First-principles data

- Na3AgTe (P63/m, hexagonal): revTPSS (remark: doubtful: it includes the strain energy of another functional's geometry) formation energy -0.43 eV/atom
- SnPbAuCl7 (P1, triclinic): r2SCAN meta-GGA theoretical minimum direct band gap 1.434 eV
- Na2TlInI4 (P2/m, monoclinic): r2SCAN+rVV10 (remark: doubtful: it includes the strain energy of another functional's geometry) formation energy -1.22 eV/atom
- Zr4RhCu (Cmmm, orthorhombic): rMS-RPBEl volume per atom 19.3 Å^3/atom
- Y4AsBiSb2 (Cmmm): rev-vdW-DF2 (remark: doubtful: it includes the strain energy of another functional's geometry) formation energy -1.22 eV/atom
- MgInZr8Ag2 (I4/mmm, tetragonal): DFT (PBEsol) (remark: doubtful: it relaxed to a cell whose proportions differ from the given one's by over 8%) bulk modulus B 89 GPa
- RuCu (I41/amd, tetragonal): r2SCAN meta-GGA density ρ 10.87 g/cm³, average nearest-neighbor distance 2.606 angstrom, lattice parameter a 3.702 angstrom, lattice parameter c 7.339 angstrom, average Cu-site bond length (12 nearest neighbors) 2.610 angstrom
- cinnabar-type CdTe: Stillinger-Weber (force field) lowest q = 0 optical phonon frequency ν_opt (minus sign if imaginary) 16.74 1/cm
- Hf6PtAl2 (P-62m, hexagonal), at 2 GPa: DFT (PBEsol) (remark: without LO-TO splitting) top zone-centre optical mode 323 1/cm
- cubic TaC: HSEsol density of states N(E) averaged over approximately E_F ± 0.2 eV 0.247 states/eV per atom, average electron speed at the Fermi level 12.09 10⁵ m/s
- hexagonal Co2Ge (P63/mmc, hexagonal): DFT-LDA density of states N(E) averaged over approximately E_F ± 0.2 eV 1.071 states/eV per atom
- LiCu2Si (Fm-3m), at 10 GPa: DFT-LDA lowest q = 0 optical phonon frequency ν_opt (minus sign if imaginary) 173.2 1/cm